The (10-10) surface of CoAs in P63/mmc was studied in RPBE, where its OH adsorption energy (RPBE) equals 0.53 eV, its DFT-RPBE adsorption energy E_ads of Cl equals -0.15 eV and its RPBE adsorption energy of Cl relative to that of OH equals -0.68 eV.